## orthorhombic WCu3 (#25), same cell size and shape as WAl3
BEEF-vdW results
N(E) within ~0.2 eV of E_F: 0.832 states/eV per atom
average electron speed at the Fermi level: 2.728 10⁵ m/s

## Ti2CSi (P63/mmc), +1.5% biaxial strain in the (0001) plane
mBEEF results
remark: doubtful
N(E) within ~0.2 eV of E_F: 0.377 states/eV per atom

## trigonal MgLaAu2Zn2 (#164)
HSE06 results
N(E) within ~0.2 eV of E_F: 0.503 states/eV per atom
G_H: 12.94 GPa
Young's modulus E in the Hill approximation: 36.80 GPa
elastic modulus C11: 139.6 GPa
elastic modulus C12: 73.57 GPa
elastic modulus C13: 48.15 GPa

## rhombohedral Ta5C2Ge2Sn (#160)
LDA results
N(E) within ~0.2 eV of E_F: 0.714 states/eV per atom

## orthorhombic Ir2Rh (#71)
LAK results
N(E) within ~0.2 eV of E_F: 0.943 states/eV per atom
average electron speed at the Fermi level: 5.596 10⁵ m/s

## tetragonal Zr5Hg (#123)
r2SCAN+SOC results
N(E) within ~0.2 eV of E_F: 1.140 states/eV per atom

## tetragonal ZrCu3S4 (#121)
HSE06 results
N(E) within ~0.2 eV of E_F: 0.615 states/eV per atom

## tetragonal RhRu2Al3 (#123)
r2SCAN-L results
N(E) within ~0.2 eV of E_F: 0.609 states/eV per atom

## ZnNS3 (C2/m)
rVV10 results
N(E) within ~0.2 eV of E_F: 0.204 states/eV per atom

## hexagonal Ti2V3CN4 (#187)
PBEsol+SOC results
N(E) within ~0.2 eV of E_F: 0.512 states/eV per atom
maximum local spin moment: 0.307 μB
maximum magnitude of the site-projected orbital moment: 0.004 μB

## monoclinic La2AgAuIn2Ga4 (#5)
PBEsol results
N(E) within ~0.2 eV of E_F: 0.301 states/eV per atom

## cubic MnIr2Al (#225), same cell size and shape as MnCo2Al
r2SCAN+rVV10 results
N(E) within ~0.2 eV of E_F: 0.457 states/eV per atom
average electron speed at the Fermi level: 3.133 10⁵ m/s
spin polarisation near the Fermi level: 99.12 %
maximum local spin moment: 3.354 μB